[r²SCAN] silicon, complex of a fluorine interstitial defect and a platinum substitutional (F_i–Pt_Si), charge 0, C1 but nearly Cs symmetry, local vibrational mode: the only one, mainly a stretch of Si-F: isotope shift of the harmonic wavenumber (³⁰Si in place of ²⁸Si at a Si 1.72 Å from the defect's F) = -5.9 cm-1
[r²SCAN] Ge (Fd-3m) with Al on 1.85% of the Ge sites (8.1×10²⁰ cm⁻³), periodic array of neutral dopants, at the undoped r2SCAN lattice, no spin-orbit coupling, conduction band edge taken at L (remark: the same calculation in HSE06 missed its lab check; the band edge that is followed isn't the host's outermost in this method): calculated change in the band gap on doping (between the host-like band edges) = -0.011 eV
[r2SCAN+rVV10] Cu(111) with an adatom, reaction CuCl2(py)* → CuCl2(py)(g) (py = pyridine) at the added Cu atom (originally bonded to 3 Cu), 1.37 nm² cell (remark: not checked against measurements; a state may be metastable): desorption energy of the etch product = 3.32 eV
[LAK on r2SCAN geometries] amorphous InGaZnO4 of low density (5.24 g/cm³), O atom (bonded to 3 In and 1 Zn; 3.86 Å from the defect) at interstitial H (charge -1; as H on metal; nearest metals Zn at 1.6 Å, Zn at 2.6 Å, Ga at 2.7 Å, Zn at 3.1 Å and In at 3.1 Å) (remark: such values missed their lab check; a learned potential made the glass; usually not the lowest form at this charge; the sign means little, as η is near 1): quadrupole coupling C_Q of ¹⁷O = 2.27 MHz
[r2SCAN ΔSCF on r2SCAN+rVV10 geometries] hydroxylated m-HfO2(-111) with terminal and bridging OH coverages of 2.3 and 2.3 nm⁻², Si atom (bonded to 3 H and N, and to 2 O of the surface) of intact adsorbed trisilylamine, coverage 0.76 per nm² (remark: its lab check passed, but had no case like this): core-level Si 2p3/2 binding energy (from the vacuum level of the adsorbate-free surface, calibrated to one measured line) = 105.91 eV
[LAK on r2SCAN geometries] amorphous In-Ga-Zn oxide (In:Ga:Zn = 1:2:1), H that isn't a hydroxyl's at interstitial H (charge 0; with a neutral H atom or a hole on O) (remark: a learned potential made the glass; such forms are almost never the stable ones; some sites aren't minima in HSE06; some sites ionize in HSE06): isotropic ¹H hyperfine coupling (mean over 9 sites) = 1019 MHz, isotropic ¹H hyperfine coupling (lowest of 9 sites) = 759 MHz, isotropic ¹H hyperfine coupling (highest of 9 sites) = 1268 MHz, scatter (1σ) of the isotropic ¹H hyperfine coupling (over 9 sites) = 147 MHz
[TASK on r2SCAN geometries] P-doped SiGe (F-43m, 8.7×10²⁰ cm⁻³, 3.7% of Ge sites substituted), ordered alloy, periodic array of neutral dopants, at the undoped r2SCAN lattice, no spin-orbit coupling (remark: not checked against measurements): band velocity relative to the undoped band's (corrected for the array's band folding, at the Fermi surface) = 0.97, spectral weight kept by the unfolded band (at the Fermi surface) = 93 %, share of the band on P (at the Fermi surface) = 6.1 %, share of the band on the replaced atom before doping (at the Fermi surface) = 2.0 %
[optB88-vdW//r2SCAN+rVV10] bare ruthenium(0001), reaction TiCl4 → TiCl3* + Cl* at a full inhibitor layer of (dimethylamino)trimethylsilane (bound by SiMe3(NMe2) → SiC5H14N* + ½ H2; 1.9 per nm²), less one molecule per cell,, 1.57 nm² cell (remark: not checked against measurements; an unconfirmed saddle): transition-state energy (relative to the separated reactants) = -2.72 eV, activation barrier (from the adsorbed state) = 0.43 eV, shift of the transition-state energy by the inhibitor (inhibited less uninhibited surface, each at its best site) = -0.05 eV
[ωB97M-V/SMD//B3LYP-D4] Ga-N bond oxidation in an aqueous medium with H2O2 as the oxidizing agent (GaN represented by a Ga(OH)2(H2O)-NH2 cluster), 3 further explicit waters, etchant at 1 mol/L, multistep oxidation (remark: this method missed its lab check; probably too high, as this functional overestimates saddles with a long O-O bond; the metal has fewer neighbors than in many solids, so may react far more easily than its film; the metal may hold too few waters; ωB97M-V's barriers on metals are below measured ones): Gibbs energy barrier at 25 °C (largest rise from the reactants or any minimum reached first) = 162.2 kJ/mol, log10 of the Eyring rate per bond in s⁻¹ (25 °C, 1 mol/L of etchant) = -15.6
[harmonic transition-state theory on rev-vdW-DF2] decomposition of surface-bound Mo(cyclo-C(CH2)CHCHCHCHCH) to adsorbed Mo and adsorbed cyclo-C(CH2)CHCHCHCHCH on molybdenum (110) (remark: this method missed its lab check on barriers): log10 of the forward rate constant in s⁻¹ (200 °C) = 5.9, log10 of the forward rate constant in s⁻¹ (300 °C) = 7.1, log10 of the forward rate constant in s⁻¹ (400 °C) = 7.9, log10 of the backward rate constant in s⁻¹ (300 °C, per site at unit coverages) = 6.3
[transition-state theory on HSE06-D3(BJ)//r2SCAN+rVV10] amorphous Si3N4 with 4.3 NH2 and 4.3 NH per nm², reaction Ru(tmm)(CO)3 → Ru(tmm)(CO)2* + CO (Ru(tmm)(CO)3 = tricarbonyl(trimethylenemethane)ruthenium) at a full inhibitor layer of benzenethiol (bound by PhSH + NH2* → C6H5S* + NH3; 3.4 per nm²), less one molecule per cell,, 1.16 nm² cell, gas at 10 Pa (remark: not checked against measurements; an unconfirmed saddle; its edge-sharing tetrahedra may be unusually reactive; one patch of a glass that a learned potential made; the slab has a lower form; with estimated vibrations): log10 of the rate constant of the reaction from the adsorbed state in s⁻¹ (250 °C) = -9.1
[scalar-relativistic r2SCAN] pair of neutral Nb and La atoms in vacuum, lowest electronic state found: highest occupied orbital energy (1.4 Å apart) = -4.08 eV, highest occupied orbital energy (1.5 Å apart) = -3.79 eV, highest occupied orbital energy (1.6 Å apart) = -3.58 eV, highest occupied orbital energy (1.8 Å apart) = -2.96 eV, highest occupied orbital energy (2 Å apart) = -2.70 eV, highest occupied orbital energy (2.2 Å apart) = -3.28 eV
[ωB97X-D3(BJ)] gas-phase reaction HfCl4 + Si(OSiH3)3 → HfCl3 + SiCl(OSiH3)3, second reactant: a molecular model of an E′ centre, which is a threefold Si with an unpaired electron; surface modeled: silica: Hf-Cl distance (reacting bond in the first reactant) = 2.31 Å, Hf-Cl Mayer bond order (reacting bond in the first reactant) = 1.17, Hirshfeld charge on the Hf in the first reactant = 0.66 e
[r2SCAN-D4//ωB97X-D3(BJ)] gaseous BBr2, name: boron dibromide: adiabatic ionization energy = 7.25 eV
[r2SCAN+rVV10] otherwise uncovered Si0.5Ge0.5(001)-2×1, commensurate with the silicon lattice at −2.0% strain, reaction CH2* → CH* + H* (decomposition of an adsorbed fragment; the group's H moves to a surface Si atom that is two bonds from its site) bridging the two atoms of one dimer (Si and Si), 2.36 nm² cell (remark: this method missed its lab check on barriers; one random arrangement of the alloy): activation barrier = 2.31 eV, reverse barrier = 1.91 eV
[HSE06 on r2SCAN geometries] amorphous 4:2:3 indium-gallium-zinc oxide, O atom (neighbours Zn at 1.94 Å (which has 4 O), Zn at 2.00 Å (5 O), Zn at 2.01 Å (5 O), In at 2.13 Å (5 O); 3.88 Å from the defect) at interstitial H (charge -1; as H on metal; nearest metals In at 1.7 Å, In at 2.1 Å, Zn at 2.9 Å, Ga at 3.0 Å and In at 3.1 Å) (remark: such values missed their lab check; a learned potential made the glass; usually not the lowest form at this charge): quadrupole coupling C_Q of ¹⁷O = -1.99 MHz, field-gradient asymmetry η = 0.80
[r2SCAN+rVV10 on rescaled r2SCAN geometries] iridium monosilicide (space group Pnma), oxygen interstitial defect (O_i), under 1 bar of O2, if no compound forms (remark: not checked against measurements): log10 of the solubility in O atoms per host atom (100 °C) = -5.7, log10 of the solubility in O atoms per host atom (400 °C) = -5.2, log10 of the solubility in O atoms per host atom (800 °C) = -5.0
[r2SCAN on r2SCAN+rVV10 geometries] amorphous Al2O3 surface at a coverage of 7.2 OH per nm², C atom (in CH2O; bonded to 2 H and O, and to O of the surface) of reacted HCHO (turned into CH3O2 (with OH from the slab, on Al)), coverage 0.90 per nm² (remark: one small patch, and a learned potential made the glass; the surface is metastable, as it has a lower form; other products may be lower): Bader charge of C (ground state) = 1.10 e, Bader charge of C (with the core hole, counting its charge) = -0.03 e, adsorbate's gain of Bader electrons with the core hole (which overstates the charge transfer) = 0.59
[r2SCAN+rVV10] OH-terminated amorphous SiO2 (4.1 OH/nm²), reaction O-Si(OEt)3* + H2O → O-Si(OH)(OEt)2* + EtOH (co-reactant's ligand exchange; following O-H* + Si(OEt)4 → O-Si(OEt)3* + EtOH; the grafted Si is bonded to one O of the surface), 1.45 nm² cell (remark: one patch of a glass that a learned potential made): lower bound on the transition state's imaginary frequency = 420 cm-1
[r²SCAN] a-In-Ga-O (cation ratio In:Ga = 1:5), Ga atom (bonded to 4 O; 3.25 Å from the defect) at an O vacancy holding two H (charge 0; as two H on metals; the missing O was bonded to 3 Ga; nearest metals Ga at 2.0 Å, Ga at 2.0 Å, Ga at 2.5 Å, Ga at 3.2 Å and Ga at 3.6 Å) (remark: not checked against measurements; a learned potential made the glass; with the core hole its sign may differ): initial-state Ga 1s binding-energy shift (relative to its element's mean in the defect-free film) = 0.18 eV, initial-state Ga 1s binding-energy shift (relative to the same atom without the defect) = -0.03 eV
[ωB97X-D3(BJ)] transition state of the gas-phase ligand exchange Rh(acac)3 + BH3 → RhH(acac)2 + BH2OC(CH3)(CHC(CH3)(O)), singlet path, step 2 of 2; acac: acetylacetonate: magnitude of the imaginary frequency = 36 cm-1, total Hirshfeld charge on the first reactant's atoms = 0.01 e
[r²SCAN] Sc3PbB (space group Pm-3m): lattice constant a = 4.671 Å; vs measured: a = 4.622 Å (antiperovskite)
[r2SCAN ΔSCF] amorphous 2:2:1 indium-gallium-zinc oxide, O atom (of a hydroxyl; neighbours Zn at 1.99 Å (which has 4 O), In at 2.26 Å (6 O), In at 2.47 Å (4 O); H at 0.969 Å; 0.97 Å from the defect) at interstitial H (charge -1; as a hydroxyl; nearest metals Zn at 2.2 Å, In at 2.5 Å, In at 2.6 Å, Ga at 2.7 Å and Zn at 2.7 Å) (remark: a learned potential made the glass; metals trap two of the electrons, and in HSE06 such forms are almost never as stable as charge +1; includes a lasting rearrangement of the glass; without the cell's charged background, about 0.2 eV higher per unit of positive charge): core-level O 1s binding-energy shift (relative to its element's mean in the defect-free film) = 1.72 eV
[r2SCAN-D4//ωB97X-D3(BJ)] Cl⁻ formation from gaseous LaFCl2 by electron-induced ion-pair dissociation, leaving LaFCl⁺ (remark: not checked against measurements): thermochemical threshold energy at 0 K = 7.51 eV
[r2SCAN-D4/SMD//B3LYP-D4] Ge–O scission in SiGe oxide by F⁻(aq) (cluster model: GeF3-OSiH3), 3 further explicit waters, etchant at 1 mol/L, associative path (remark: this method missed its lab check): Gibbs energy barrier at 25 °C (largest rise from the reactants or any minimum reached first) = 43.0 kJ/mol, log10 of the Eyring rate per bond in s⁻¹ (25 °C, 1 mol/L of etchant) = 5.3
[r2SCAN+rVV10] hydroxylated m-ZrO2(-111) with 4.5 bridging OH/nm², reaction C4H9O2* + H2O → C4H10O2 + OH* at a full inhibitor layer of butanal (bound by butanal + H* → C4H9O*; 3.0 per nm²), 1.33 nm² cell: zero-point correction to the transition-state energy (relative to the separated reactants) = 0.09 eV
[ωB97M-V//ωB97X-D3(BJ)] CI3⁺ + Cl + 2e⁻ channel in electron ionization of gaseous CClI3: thermochemical threshold energy at 0 K = 10.38 eV
[harmonic transition-state theory on optB88-vdW//rev-vdW-DF2] *TiNI2 + *H → *TiNI + *HI on the mixed N/Ti-terminated TiN(100) surface (remark: the same calculation in rev-vdW-DF2 missed its lab check on barriers; a lower minimum than the products' lies just after the saddle; only an estimate, as no saddle converged): log10 of the backward rate constant in s⁻¹ (300 °C, per site at unit coverages) = 13.1
[rev-vdW-DF2] CH3C(CH3)N adsorbed on the Si-terminated Mo3Si(110) surface (remark: this method missed its lab check): formation energy (against CH4(g), NH3(g) and H2(g)) = 1.85 eV
[rev-vdW-DF2] Ga in place of one Pd atom in the top plane of the Pd(100) surface (remark: this method missed its lab check on pure metals): substitution energy (Ga taken from gaseous GaH3 minus 3/2 H2, Pd returned to solid Pd) = -3.61 eV, segregation energy (from the like site 3.9 Å deep, negative if this site is favored) = -0.02 eV
[optB88-vdW//rev-vdW-DF2] NHNH(ads) on Ir(211) (remark: the same calculation in rev-vdW-DF2 missed its lab check on binding energies): harmonic free energy of adsorption at 10 Pa (200 °C) = -1.65 eV, harmonic free energy of adsorption at 10 Pa (300 °C) = -1.39 eV, harmonic free energy of adsorption at 10 Pa (400 °C) = -1.14 eV
[scalar-relativistic r2SCAN] pair of neutral Ar and Cs atoms in vacuum, lowest electronic state found: highest occupied orbital energy (1.2 Å apart) = -2.62 eV, highest occupied orbital energy (1.3 Å apart) = -2.57 eV, highest occupied orbital energy (1.4 Å apart) = -1.98 eV, highest occupied orbital energy (1.5 Å apart) = -2.36 eV, highest occupied orbital energy (1.6 Å apart) = -2.38 eV, highest occupied orbital energy (1.8 Å apart) = -2.30 eV